Pb2W (P6222), pressurized to 1 GPa; DFT (PBE); theoretical band gap 0.00 eV
SnGeSe2 (Pmn21); LDA (VWN); theoretical band gap 0.39 eV
Ga4TeSSe2, atomically thin sheet; DFT (PBEsol) (remark: doubtful; without LO-TO splitting); ω_max(Γ) 312 cm⁻¹
AlGa7P3As5 (Cm), (001) biaxial strain, ε = -0.8%; DFT (PBEsol); theoretical lowest direct band-gap energy E_dir 0.912 eV
Ti3CaBa2O9 (Cmmm); rigid-ion Morse (force field); VRH shear modulus G 88.71 GPa; Hill-averaged Young's modulus 226.0 GPa; Hill-averaged Poisson ratio 0.274; longitudinal wave speed c_L in a polycrystal 7.262 km/s; transverse sound velocity v_t of the polycrystalline aggregate 4.054 km/s; Debye temperature (elastic) 581.3 K
Al3In4ScN8 (Pm); r2SCAN meta-GGA; theoretical lowest direct band-gap energy E_dir 1.430 eV
AlGaIn2Se6 (Cm); HSE06@PBE; theoretical band gap 1.25 eV
V6Sr2BaO15 (C2); r2SCAN meta-GGA; net magnetic moment μ 0.00 μ_B/atom